InNbTi (P6₃/mmc) by r²SCAN -> E_f -0.19 eV atom⁻¹